- palladium monosilicide (PdSi) [Pnma], freestanding 0.69-nm-thick (010)-oriented thin film, at 300 K, for charge transport in the [001] direction in a slab of 4 atomic planes: PBEsol on rescaled r2SCAN geometries (remark: not checked against measurements) conductance per unit width in the ballistic limit (Fermi energy shifted by -0.2 eV) 3.07 G₀/nm, conductance per unit width in the ballistic limit (Fermi energy shifted by -0.1 eV) 3.44 G₀/nm, conductance per unit width in the ballistic limit (Fermi energy shifted by +0.1 eV) 3.41 G₀/nm, conductance per unit width in the ballistic limit (Fermi energy shifted by +0.2 eV) 3.60 G₀/nm
- monoclinic hafnium dioxide [P21/c], Al substituting for Hf neighboring La substituting for Hf, charge -1, spin 1/2, about C1 symmetry, nucleus: Hf with 7 O at 2.02 to 2.30 Å, 3.59 Å from the atom with the most spin: DD-PBE0 on HSE06 geometries (remark: this charge is never the stable one) net unpaired spin inside the atomic Voronoi polyhedron -0.001 electrons
- Ti(CH3)2(a) → Ti(CH2)(CH3)(a) + H(a) on Ti5Si3(0001)-Si/Ti: harmonic transition-state theory on RPBE//rev-vdW-DF2 (remark: the program warned about an electronic state) log10 of the forward rate constant in s⁻¹ at 200 °C 5.8, log10 of the forward rate constant in s⁻¹ at 300 °C 7.1, log10 of the forward rate constant in s⁻¹ at 400 °C 8.0, base-10 logarithm of the per-site reverse rate constant in s⁻¹ at 300 °C and unit coverages 0.7
- theta-aluminium oxide, O vacancy defect, at the O site with 3 Al neighbors (average distance 1.79 Å), spin moment 1 μB in the +1 charge state and 0 μB in the 0 charge state, with the +1 charge state in a metastable structure: DD-r2SCAN (remark: one charge is never the lowest (negative U); such values missed their lab check) vertical transition energy for radiative electron capture, initial charge state +1 2.99 eV, vertical optical transition energy for electron ionization at q = 0 6.23 eV, vertical transition energy for radiative hole capture, initial charge state 0 2.42 eV, vertical optical transition energy for hole ionization at q = +1 5.66 eV
- amorphous InGaZnO_x (In/Ga/Zn molar ratio 1/3/6), Ga atom (with a share of the trapped electrons; neighbours O at 1.89, 1.90 and 2.04 Å; nearest metal Zn at 2.61 Å; 1.52 Å from the defect) at an O vacancy (charge 0; the missing O was bonded to 2 Ga and 2 Zn; nearest metals Ga at 1.5 Å, Zn at 1.6 Å, Zn at 2.3 Å, Ga at 2.7 Å and Ga at 3.5 Å): r²SCAN (remark: not checked against measurements; a learned potential made the glass; with the core hole its sign may differ) initial-state Ga 1s core-level binding energy shift relative to the Ga average in the defect-free film 0.40 eV, initial-state contribution to the Ga 1s binding energy shift, referenced to the same atom with no defect present -0.11 eV
- reaction Ti(CH3CH(CH2)CH3)CpCl2* → TiCpCl2* + CH3CH(CH2)CH3* on Al-terminated γ-TiAl(110): optB88-vdW//rev-vdW-DF2 (remark: the same calculation in rev-vdW-DF2 missed its lab check; a lower path, on which other bonds change too, may exist) ETS − EIS, with the adsorbed reactant as initial state 0.78 eV
- monoclinic zirconium oxide [P21/c], Se substituting for O, charge +3, spin 1/2, on the O site with 3 Zr at a mean 2.09 Å, about C1 symmetry, nucleus: Zr with 7 O at 2.03 to 2.30 Å and 1 Se at 3.54 Å, 3.54 Å from the atom with the most spin: PBEsol on HSE06 geometries (remark: this charge is never the stable one; the isotropic part lacks core polarization) b(⁹¹Zr) (axial hf coupling, A∥ = a + 2b) -1.55 MHz
- hydroxyl-terminated wurtzite ZnO(0001) with bridging OH at a surface density of 5.6 nm⁻², surface Zn atom (bonded to 3 O, and to Cl of the adsorbate; 1.4 Å below the adsorbate-free surface's top heavy atom; Zn-O 1.92 to 1.96 Å, Zn-adsorbate Cl 2.41 Å) beside intact adsorbed HfCl4, at a coverage of 0.92/nm²: HSE06 ΔSCF on r2SCAN+rVV10 geometries (remark: its lab check passed, but had no case like this; the slab has an unscreened polarization field; the slab's own field lowers the top's lines by roughly 0.2 eV against the substrate's; its calibration, in a metal, may not carry over; a bond of the surface opens) BE(Zn 2p3/2) relative to E_vac of the surface prior to adsorption (single-line experimental calibration) 1024.54 eV
- the gas-phase ligand exchange RhH(CO)4 + Zn(C2H5)2 → Rh(C2H5)(CO)4 + ZnH(C2H5): ωB97X-D3(BJ) length of the newly formed Rh–C bond in the first product 2.14 Å, Rh–C Mayer bond order in the first product (new bond) 0.86, Hirshfeld atomic charge of rhodium in product 1 0.21 e, d(Zn–H) of the new bond in the second product 1.54 Å, Mayer bond order of the second product's new zinc–hydrogen bond 0.94, partial atomic charge of zinc in the second product (Hirshfeld method) 0.41 e
- cleavage of bromine from surface-bound MoBr3, with MoBr2 and Br both staying adsorbed, on Mo5Si3(110) terminated by silicon: harmonic transition-state theory on rev-vdW-DF2 (remark: this method missed its lab check on barriers) log10 of the forward rate constant in s⁻¹ at 200 °C 7.3, log10 of the forward rate constant in s⁻¹ at 300 °C 8.1, log10 of the forward rate constant in s⁻¹ at 400 °C 8.7, base-10 logarithm of the per-site reverse rate constant in s⁻¹ at 300 °C and unit coverages 5.4
- Si3H8(ads) → SiH3SiH2SiH2(ads) + H(ads) on NbSi2(10-12) (Si termination, F precoverage 16.3 nm⁻²), slab cell with a surface area of 1.53 nm²: r2SCAN+rVV10//rev-vdW-DF2 (remark: the same calculation in rev-vdW-DF2 missed its lab check on clean surfaces' barriers; the surface itself rearranges; the layer rearranges into a lower form than its reference; it may split as it lands; the layer has a lower arrangement that the search missed; the barrier may be far too high, as the path may not begin at the reactant's lowest pose; counts from the reactant's rearranged layer; the top may be too high, as its layer is in a higher form than the reactant's; may include a further rebuilding of the surface) ETS − EIS, with the adsorbed reactant as initial state 1.98 eV
- an extra Ga atom in amorphous Ta50C25N25, relaxed from the largest voids, mean over sites: r²SCAN (remark: a learned potential made the glass) q_Bader(Ga) at the energy minimum 0.06 e, volume enclosed by the zero-flux surfaces around Ga at its equilibrium site 14.3 Å^3, magnetic moment of Ga at rest 0 μB, first-neighbour distance of the Ga atom at its local energy minimum 2.07 Å
- polar Pca2₁ phase of HfO2 with 6.25 cat.% Sn, epitaxial constraint: polar phase (111), biaxial strain -2%, orientation of lowest energy for this phase, 1 SQS, Hf30Sn2O64: HSE06 on r2SCAN+rVV10 geometries (remark: not checked against measurements) energy difference from the polar Pca2_1 film, E − E_film(Pca2_1) -0.7 meV per formula unit
- Ti2AlC [P63/mmc], V_Al–P complex, P with 6 Ti and 6 Al neighbors, incl. vacancy formation, μ_P from PH3 with H2 released, μ_Al from pure Al: r²SCAN (remark: not checked against measurements) solution energy without ZPE correction -0.72 eV, ZPE-corrected solution energy -0.93 eV
- clean (100) surface of germanium with p(2×2) ordering of buckled dimers, C atom (bonded to H and 2 C; one of 4 alike) of intact adsorbed benzotriazole, at a coverage of 0.78/nm²: r2SCAN on r2SCAN+rVV10 geometries ground-state QTAIM charge of C 0.07 e, spread of the C 1s initial-state shifts across like atoms (highest minus lowest) 0.29 eV
- aluminum- and molybdenum-codoped HfO2, space group Pbcn (No. 60), cation-site fractions 6.25% Al and 3.12% Mo, 0 GPa, Hf29Al2MoO64 quasirandom supercell, single configuration: DFT-LDA (remark: not checked against measurements) theoretical electronic band gap (counting any defect levels) 2.2 eV
- hydrogen loss from adsorbed SiHOCH(CH3)2 (SiHOCH(CH3)2* → SiOCH(CH3)2* + H*) on the Si/Ti-terminated C54-TiSi2(131) slab with bulk axes a < b < c: r2SCAN+rVV10//rev-vdW-DF2 (remark: the same calculation in rev-vdW-DF2 missed its lab check) ETS − EIS, with the adsorbed reactant as initial state 0.68 eV
- Zn impurity at the Σ9 (114)[1-10] symmetric tilt grain boundary in face-centered cubic Cu, solute swapped for a Cu atom 1.0 Å from the plane of the boundary, one per 1.08 nm² of boundary area: r²SCAN (remark: this method missed its lab check) E_seg relative to a substitutional site in bulk Cu (negative if bound) -0.01 eV
- clean, dimerized Si0.5Ge0.5(100) with p(2x2) dimer buckling, C atom (bonded to H and 2 C; C-C 1.38 to 1.43 Å) of intact adsorbed Ru(EtCp)2, at a coverage of 0.82/nm²: HSE06 ΔSCF on r2SCAN+rVV10 geometries (remark: not checked against measurements; one random arrangement of the alloy; partly dissociated, with a bond stretched by over 18%; less sure, as electrons probably drifted into a level that the hole pulls down) core-level C 1s binding-energy shift (relative to C bonded to H, 2 C and Ru in gaseous Ru(EtCp)2, 1.43, 1.43 and 2.18 Å from its heavy neighbours) -0.78 eV
- transition state of the gas-phase ligand exchange Ni(CH2CHCH2)Cp + SiCl(CH3)3 → NiCpCl + Si(CH2CHCH2)(CH3)3, triplet PES: ωB97X-D3(BJ) imag. freq. (abs. value) 148 cm-1, internuclear distance R(Ni–Si) of the additional bond between the two reactant fragments 2.71 Å, Ni-Si MBO (additional reactant–reactant bond) 0.22, net charge of the first reactant fragment from Hirshfeld population analysis 0.07 e, net spin population on the first reactant fragment 1.94
- clean aluminum (111) surface, ordered monolayer of the carboxylic acid C7HF5O2 (R-COOH → RCOO* + ½ H2, R = pentafluorophenyl), grafting density 4.15 molecules/nm², 2 per simulation cell: r2SCAN+rVV10 on rev-vdW-DF2 geometries (remark: not checked against measurements) φ (uncoated substrate) 4.15 eV
- bare, unpassivated (10-10) GaN, B atom (in B2H6; bonded to 4 H) of reacted B2H6 (rearranged), at a coverage of 1.01/nm²: r2SCAN+rVV10 (remark: other products may be lower) B-H bond length (min) 1.19 Å, max. B-H bond distance 1.28 Å, vertical position with respect to the top non-H surface atom prior to adsorption 2.3 Å
- Mn at the coincidence interface of Mo(110) with Ti(0001), substituting on the most compressed Mo site, one solute atom per 1.05 nm², matched at 15:14 surface cells, rotated by 0.4°, Ti strained by 1.4% and -0.6%: r²SCAN (remark: not checked against measurements; an idealized interface, with no sites tried inside the Ti; the partner has distorted) E_seg relative to a substitutional site in bulk Mo (negative if bound) 0.17 eV
- wurtzite AlN with substitutional Ti (8.33% of cations) and substitutional C (8.33% of anions), no applied stress, one quasirandom Al44Ti4C4N44 supercell, single-domain homogeneous reversal by way of the h-BN-type structure: DFT-LDA (remark: not checked against measurements) polarization reversal barrier 139.0 meV per formula unit, relative energy of the reversed state (initial state = 0, dopants not redistributed) 7.3 meV per formula unit, Ps along c (ΔP/2) 132.4 μC/cm2